Computed values

SCAN+rVV10 gives Sr2CeZrN4 (space group P2/m) (1 + 1 superlattice) (remark: doubtful: it includes the strain energy of another functional's geometry) a formation energy per atom of -1.57 eV per atom.
r²SCAN+D3(BJ) gives a sheet of LuOBr (two layers, parallel, Br over Br) an electron affinity χ of 3.22 eV.
rev-vdW-DF2 gives niobium molybdenum nitride (NbMoN) (space group No. 129) an average DOS within approximately ±0.4 eV of the Fermi level of 0.324 states/eV per atom.
r2SCAN meta-GGA predicts that an isolated sheet of ordered GaTe<sub>0.5</sub>Se<sub>0.5</sub> (two layers, turned 180°, Se over Te) has a calculated lowest direct bandgap of 1.341 eV.
PET-OMAD-S (machine-learned potential) predicts that ordered ZrTe<sub>0.5</sub>Se<sub>0.5</sub> (space group No. 26) (1 + 1 superlattice) has a Hill shear modulus of 45.49 GPa, a polycrystalline Young's modulus (Hill) of 118.0 GPa, a highest zone-center phonon frequency of the computed cell of 231.6 cm-1, a ν<sub>H</sub> of 0.297, a longitudinal sound velocity v<sub>l</sub> (polycrystalline) of 4.641 km/s and a speed of sound (shear waves, polycrystal) of 2.493 km/s.
OFR2 gives BaSrRuNbO<sub>6</sub> (space group No. 216) (1 + 1 superlattice) an average DOS within approximately ±0.4 eV of the Fermi level of 0.311 states/eV per atom, a spin polarization near E<sub>F</sub> of -55.85 % and a highest spin magnetic moment among all atomic sites of 0.756 μ_B.
rMS-RPBEl predicts that manganese vanadium iron silicide (MnVFeSi) (space group No. 25) (4 + 4 superlattice) has an average DOS within approximately ±0.4 eV of the Fermi level of 0.803 states/eV per atom, a spin polarization near E<sub>F</sub> of -11.96 % and a highest spin magnetic moment among all atomic sites of 2.524 μ_B.
GGA-PBEsol gives intermetallic FeNiZn<sub>4</sub>Ag<sub>2</sub> (space group No. 123) a formation energy per atom of 0.00 eV per atom.
GGA-PBEsol predicts that La2MgPb (space group Fm-3m) has a ν<sub>H</sub> of 0.331.
HSE06 hybrid DFT predicts that strontium lithium bismuth telluride (SrLiBiTe<sub>3</sub>) (space group No. 11) has an average distance from Bi to its 6 nearest neighbors of 3.139 angstrom.
GGA-PBEsol predicts that CrFeCoRu (space group Pmm2) (2 + 2 superlattice) (remark: doubtful) has an average distance from Co to its 12 nearest neighbors of 2.514 angstrom.
GGA-PBEsol gives Hf<sub>4</sub>Ga<sub>2</sub>BC (space group No. 160) (2 + 2 superlattice) an average DOS within approximately ±0.4 eV of the Fermi level of 0.586 states/eV per atom.
rSCAN predicts that Li<sub>3</sub>AgH<sub>4</sub>S<sub>4</sub> (space group No. 3) has a calculated E<sub>gap</sub> of 3.24 eV.
MACE-MPA-0 (machine-learned potential) gives lanthanum gadolinium tantalum oxide (LaGdTa<sub>2</sub>O<sub>8</sub>) (space group No. 3) (1 + 1 superlattice) a volume of 13.6 A^3/atom.
r²SCAN+rVV10 predicts that 1T-chromium ditelluride (space group No. 164) has a volume of 26.0 A^3/atom.
RPA@r²SCAN gives ordered Hf<sub>0.5</sub>Zr<sub>0.5</sub>N (space group No. 194) a formation energy per atom of -1.87 eV per atom.
PET-OMAD-S+D3(BJ) (machine-learned potential) predicts that an isolated sheet of Sb<sub>2</sub>S<sub>2</sub>Te (two layers, parallel, S over Te) has a bilayer E<sub>bind</sub> per unit area of 0.620 J/m^2.
BEEF-vdW gives intermetallic NbTaCo<sub>3</sub>Ir (space group No. 160) a net spin moment of 0.48 μ_B/atom.
GGA-PBEsol gives Sc<sub>3</sub>InSe<sub>3</sub>S<sub>3</sub> (space group No. 146) (1 + 1 superlattice) a volume of 22.5 A^3/atom.
r2SCAN meta-GGA predicts that AgInSeS (space group No. 156) (3 + 3 superlattice) has a volume of 21.2 A^3/atom.
WC predicts that thallium silver sulfide (TlAgS) (space group No. 129) has an onset energy of strong light absorption (abs. coeff. 10/μm) of 1.088 eV, a R(589 nm) of 36.85 %, a refractive index at a wavelength of 589 nm of 3.652, an absorption index k at 589 nm of 1.221, a refractive index at a wavelength of 193 nm of 1.445 and an absorption index k at 193 nm of 2.114.
PET-OMat-S (machine-learned potential) predicts that vanadium nickel germanide (VNiGe) (space group No. 187) has a volume of 13.0 A^3/atom.
AM05 predicts that CsKCAs2 (space group Cm) (1 + 1 superlattice) (remark: doubtful: it includes the strain energy of another functional's geometry) has a formation energy per atom of 0.07 eV per atom.
MACE-MPA-0 (machine-learned potential) gives ZnSiPSb (space group No. 9) a formation energy per atom of -0.12 eV per atom.